non-crystalline InGaZnO4, O vacancy holding one H (charge 0; as H on metal; the missing O was bonded to 1 Ga and 2 Zn; nearest metals Ga at 1.7 Å, Zn at 2.1 Å, In at 2.6 Å, Zn at 3.0 Å and Zn at 3.4 Å)
functional: HSE06 on r2SCAN geometries
remark: not checked against measurements; a learned potential made the glass; this form is never the stable one in HSE06
square root of the second central moment of the full EPR spectrum due to In, Ga and H hyperfine interactions: 818.8 mT
RMS field spread σ_B of the whole In, Ga and H EPR hyperfine pattern about its center of gravity (largest single-nucleus contribution excluded): 14.5 mT
normalized participation ratio of the spin density (~170-atom cell): 0.022